Within LDA, HfZrWN3 [Imm2] is found to have a mean density of states in a window of roughly ±0.2 eV centred on EF of 0.289 states/eV per atom. A (10-10) film of ZnTe (about 7 Å thick, with S for the outermost Te) was studied in PBEsol, where its nearest-neighbor distance averaged over all atoms equals 2.361 Å, its thickness excluding van der Waals radii equals 4.190 Å and its shortest interatomic distance between a substituted site and the remainder of the film equals 2.223 Å. Within GLLB-SC, ordered Hf0.25Zr0.75O2 [I-42m] (remark: doubtful) is found to have an orientationally averaged effective hole mass (harmonic average) of 2.166 m_e. Within LDA, TaSiC2 [P3m1] (remark: doubtful: it includes the strain energy of another functional's geometry) is found to have an enthalpy of formation of 0.10 eV per atom. Within WC, a (11-20)-oriented PbMgSe2 surface [R-3m] (6.1 Å film) is found to have an E_vac − E_CBM of 4.26 eV. a (001)-oriented YSc2N3 surface [Immm] (4.9 Å film) was studied in HSEsol, where its workfunction equals 3.53 eV. a (110)-oriented chalcopyrite CuInSe2 surface [I-42d] (4.1 Å film) was studied in WC, where its computed energy band gap equals 1.36 eV. When bulk CuInSe2 (I-42d) is measured, the band gap is 1.04 eV (298 K). Within PBEsol, OsSe2 [Pa-3] is found to have an a of 5.943 Å, a density of 11.02 g/cc, a nearest-neighbor distance averaged over all atoms of 2.469 Å and a shortest nearest-neighbor distance of 2.469 Å. In experiments on OsSe2 (Pa-3), a = 5.933 Å (pyrite). F at the O position (site 5 of 6) in ordered Hf0.25Ti0.75O2 [Amm2] (6.25% F) was studied in PBEsol, where its a equals 3.692 Å, its cell parameter along the b axis equals 6.341 Å, its unit-cell parameter c equals 11.04 Å, its ⟨d⟩ from the doped site to its 2 NNs equals 1.971 Å and its relative change in volume per atom equals -2.821 %. Within PBEsol, a (11-20)-oriented Cr2SbTe surface [P-6m2] (6.0 Å film) is found to have a mean density of states in a window of roughly ±0.2 eV centred on EF of 0.564 states/eV per atom, a spin polarization near EF of 15.43 % and a max. atomic spin moment ms of 3.313 Bohr magnetons. InAl2P2As [Imm2] was studied in PBE0@PBE, where its computed energy band gap equals 2.54 eV. a (100)-oriented YNi2B2C surface [I4/mmm] (5.3 Å film) was studied in LDA, where its E_surf equals 2.67 J/m2. Y7InO12 [Pm] was studied in r2SCAN (remark: doubtful: the cell and its end members may not have kept one structure), where its Y2O3–In2O3 mixing energy (P21/m endmembers as reference) equals 14.07 meV/atom. A neutral Te-on-Se antisite (site 2 of 3) in a sheet of InSb3Se3Te3 (20-atom cell) was studied in optB88-vdW, where its valence band maximum below the vacuum level equals 5.26 eV. Within PBEsol, the (110) surface of 3C-SiC [F-43m] (10.9 Å film, hydrogen-capped) is found to have a valence band maximum below the vacuum level of 5.06 eV. Within PBE, In [Im-3m] (remark: doubtful) is found to have a mean density of states in a window of roughly ±0.4 eV centred on EF of 0.521 states/eV per atom. A sheet of 3R-MoSSe [R3m] (3 layers) was studied in PBE+rVV10L (remark: doubtful), where its E_vac − E_CBM equals 5.58 eV. Mg [Im-3m] was studied in PBEsol (remark: doubtful), where its a equals 3.550 Å and its nearest-neighbor distance averaged over all atoms equals 3.075 Å. Within PET-OMAD-S (machine-learned potential), neutral N at an interstitial site in WGeSi [I4mm] (27-atom cell, from the pure elements) is found to have a defect formation energy of 2.03 eV. a (110)-oriented ordered In0.5Al0.5N surface [I-42d] (10.0 Å film) was studied in r2SCAN, where its E_vac − E_CBM equals 4.10 eV. Within optB88-vdW, a neutral Al-on-As antisite (next to 1 Ga and 3 In) in In2GaAlAs4 [R3m] (32-atom cell) (remark: doubtful) is found to have a total magnetic moment per cell of 0.154 Bohr magnetons and a max. atomic spin moment ms of 0.030 Bohr magnetons. Within PBE, Zn at the Mn position in Ti2MnOs [Fm-3m] (1 in 8) (remark: doubtful) is found to have a total magnetic moment per cell of 1.94 Bohr magnetons. P at the O position (site 3 of 3) in CrO3 [Ama2] (under -1.2% of biaxial strain in the (001) plane, 16.7% P) was studied in rVV10, where its ⟨d⟩ from the doped site to its 2 NNs equals 1.648 Å and its relative change in volume per atom equals -18.24 %. Within PBE, the (100) surface of ZrO2 [Pca21] (10.5 Å film) (remark: doubtful: it includes the strain energy of another functional's geometry) is found to have an E_surf of 1.13 J/m2. When ZrO2 (amorphous) is measured, the mean surface energy is 0.7 J/m² (surface enthalpy, derived from experimental data).